Simulation summary

Within MACE-MPA-0 (machine-learned potential), monoclinic Zn3HgSSe3 (space group Pm) is found to have a cell volume per atom of 24.5 Å^3/atom.
A neutral Co monovacancy (V_Co) (next to 4 Al and 4 Ga) in tetragonal Co3Ga2Al (space group P4/mmm) (24-atom cell, from the pure elements) was studied in BEEF-vdW (remark: doubtful: it includes the strain energy of another functional's geometry), where its defect formation energy equals 0.72 eV.
Within r2SCAN, a neutral Ca monovacancy (V_Ca) in trigonal CaCuSn (space group P31m) (27-atom cell, from the pure elements) is found to have a defect formation energy of 2.50 eV.
the monoclinic Sr3NiAu(110) surface (space group C2/m) (12.0 Å film) was studied in BEEF-vdW, where its calculated E_gap equals 0.00 eV.